First-principles data

Q: What does MACE-MPA-0 (machine-learned potential) give for TiTa8AlC6 [P-6m2] (+2.4% biaxial strain in the (0001) plane, other dimensions held)?
A: The strain energy per atom is 27.59 meV/atom and the mean in-plane stress σ∥ (positive = tensile) is 13.34 GPa.